DFT results

At the transition-state theory on rev-vdW-DF2//r²SCAN+rVV10 level, the reaction [C8H20NSi]* + Hf(NMe2)4 → NMe2* + [C8H20NSi]Hf(NMe2)3* (Hf(NMe2)4 = tetrakis(dimethylamido)hafnium) at a full inhibitor layer of butyl(dimethylamino)dimethylsilane (bound by SiMe2(nBu)(NMe2) → SiC8H20N* + ½ H2; 1.3 per nm²) on Cu (111), bare (1.48 nm² cell, gas at 10 Pa) (remark: not checked against measurements; from a constrained structure, not a true saddle; with estimated vibrations) shows a log10 of the rate constant of the reaction from the adsorbed state in s⁻¹ (250 °C) of -11.3.
According to r²SCAN+rVV10, Hf adsorbed on free-standing monolayer 1T-PtSe2 (remark: the same atoms are lower as another defect; not checked against measurements) has a binding energy of the free neutral atom to the sheet (positive if bound) of 6.81 eV.
At the RPBE//rev-vdW-DF2 level, the reaction cyclo[CH(SiH)CHCHCHCH]* → cyclo[CH(Si)CHCHCHCH]* + H* on Si-terminated ZrSi2(021) (axes c < a < b) (remark: not checked against measurements) shows a reaction energy (each species adsorbed separately) of -0.76 eV.
At the LAK ΔSCF on r²SCAN geometries level, the metal atom (of those within 4 Å) whose 1s level changes most at an O vacancy (charge +2) in amorphous InGaZnO4 generated with a cooling rate of 3 K/ps (remark: not checked against measurements; a learned potential made the glass; some sites include a lasting rearrangement of the glass) shows a scatter (1σ) of the core-level In 3d binding-energy shift (over 11 sites where that is In) of 0.28 eV and a scatter (1σ) of the core-level Zn 2p binding-energy shift (over 11 sites where that is Zn) of 0.28 eV.
According to ωB97M-V//ωB97X-D3(BJ), the gas-phase ion-pair formation e⁻ + GeMe3(OSiH3) → GeMe2(OSiH3)⁺ + CH3⁻ + e⁻ (remark: not checked against measurements) has a thermochemical threshold energy at 0 K of 9.84 eV.
According to r2SCAN, an O atom (bonded to 3 In and 1 Zn; 3.06 Å from the defect) at an O vacancy (charge 0; the missing O was bonded to 2 In and 1 Zn; nearest metals In at 1.7 Å, Zn at 2.0 Å, In at 2.2 Å, In at 3.1 Å and Zn at 3.8 Å) in a-InZnO (In:Zn = 1:1) (remark: such values missed their lab check; a learned potential made the glass) has a quadrupole coupling C_Q of ¹⁷O of 1.89 MHz and a field-gradient asymmetry η of 0.17.
At the r²SCAN + Boltzmann transport with electron-phonon scattering level, tetragonal yttrium dicarbide in I4/mmm, No. 139 (remark: this method missed its lab check on Hall coefficients for a constant mean free path) shows an ordinary weak-field Hall coefficient at 295 K (negative if electron-like) (field along a) of -2.40 ×10⁻¹⁰ m³/C, an ordinary weak-field Hall coefficient at 295 K (negative if electron-like) (field along c) of -2.20 ×10⁻¹⁰ m³/C, an ordinary weak-field Hall coefficient at 295 K (negative if electron-like) (averaged over directions) of -2.34 ×10⁻¹⁰ m³/C and a phonon-limited Hall mobility at 295 K (from the means over directions) of 17 cm²/(V s).
According to RPBE, germanium at the Σ7 (21-30)[0001] symmetric tilt grain boundary in hcp ruthenium (one solute atom per 0.61 nm²) (remark: only its sign in r2SCAN was checked against measurements; the host has moments that may be an artifact) has a Rice-Wang change in the work of separation per solute atom (negative if embrittling) (solute left where the cleavage finds it) of -0.93 eV.